{"compound": "1T-ZrS2 monolayer, free-standing, with one top-side S point vacancy and one Cd atom", "system": "where it lands from above", "method": "r²SCAN+rVV10", "remark": "the spin state depends on the k-mesh", "Hirshfeld atomic spin moment, Cd [μB]": 0.00, "spin moment of the whole cell (N↑ − N↓) [μB]": 2}